Simulation summary

PET-MAD-S 1.6 (machine-learned potential) run on AlSc2Y3N6 in P3m1, trigonal, P3m1 order with 21% unlike pairs finished: energy relative to the P3m1 ordering with 29% unlike pairs = 4.381 meV atom⁻¹